Compound & Space group & Functional & Remark & Bulk modulus [GPa] & lab value \\
\hline
monoclinic In2Ga4AlAsSb6 & Cm & PET-MAD-S 1.6 (machine-learned potential) & - & 49 & - \\
tetragonal HfRhAu2 & P4/mmm & HSE & - & 189 & - \\
rhombohedral V2WMo2 & R-3m & SevenNet-l3i5 (machine-learned potential) & - & 256 & - \\
orthorhombic PdSbAs & Pmn2_1 & HSE & - & 109 & - \\
davemaoite (CaSiO3) & Pm-3m & AFQMC & - & 242 & bulk modulus = 236 GPa (perovskite, X-ray diffraction compression) \\
trigonal Cd2Zn4S3Te3 & P3m1 & PET-OMAD-S (machine-learned potential) & - & 54 & - \\
trigonal Nb3RuN4 & P-3m1 & GGA-PBEsol & - & 334 & - \\
triclinic Mg2Ag2Ga2SeS5 & P1 & GGA-PBEsol & - & 63 & - \\
cubic Ra2ScBiO6 & Fm-3m & PET-MAD-S 1.6 (machine-learned potential) & - & 122 & - \\
ZnLaScCd & F-43m & HSE & - & 58 & - \\
AuAgSb4 & P2/m & GGA-PBEsol & - & 79 & - \\
cubic AuCu4Sn & F-43m & HSEsol & - & 130 & - \\
cubic LiYRhAs & F-43m & GGA-PBEsol & - & 111 & - \\
TiIrRhAl6 & P4mm & GGA-PBEsol & - & 118 & - \\
B2 LaTl & - & GGA-PBEsol & - & 55 & - \\
CaRhAl & P-62m & GGA-PBEsol & - & 91 & - \\
tetragonal MgK2ZnH2F4 & I4/mmm & B3LYP & - & 34 & - \\
orthorhombic Pd2SO & Fmmm & GGA-PBEsol & - & 135 & - \\
hexagonal RhSn & P6_3/mmc & PET-OMAD-S (machine-learned potential) & - & 140 & - \\
Na4Br3F & Pm-3m & PET-MAD-S 1.6 (machine-learned potential) & - & 25 & - \\
tetragonal HfNbO4 & I-4m2 & vdW-DF3-opt2 & - & 171 & - \\
CsCl-type BaTe & - & AFQMC & - & 38 & bulk modulus = 27.5 GPa (8-coordinate, high-pressure phase) \\
orthorhombic HgZn2S2Se & Imm2 & GGA-PBEsol & - & 68 & - \\
MgZr3N & Pmmm & GGA-PBEsol & - & 101 & - \\
tetragonal ScZrIn & I4mm & r²SCAN & - & 83 & - \\
tetragonal Ag2CdVTe4 & I-42m & PET-OMat-S (machine-learned potential) & - & 40 & - \\
Y2Ti2SiGe & Imma & MACE-MPA-0 (machine-learned potential) & - & 84 & - \\
Ti2CuAl3 & Pm & GGA-PBEsol & doubtful: it relaxed to a cell whose proportions differ from the given one's by over 8% & 117 & - \\
monoclinic CaPd3ZnAl & P2/m & GGA-PBEsol & - & 113 & - \\
Y6NbS12 & R-3 & MACE-MPA-0 (machine-learned potential) & - & 58 & - \\
tetragonal ScRuPtSn & I-4m2 & GGA-PBEsol & - & 181 & - \\
rhombohedral Cd3ZnSe2Te2 & R3m & PET-OMat-S (machine-learned potential) & - & 40 & - \\